| Formula | Case | Theory | Remark | E<sub>seg</sub> relative to a substitutional site in bulk Ir (negative if bound) [eV] |
|---|---|---|---|---|
| O segregated at the Σ3 (112)[1-10] symmetric tilt grain boundary in fcc Ir | Ir-site substitution, d = 0.2 Å from the GB plane, GB area per solute 0.72 nm² | DFT-r2SCAN | this method missed its lab check; the solute relaxes over 1 Å off that site | -0.59 |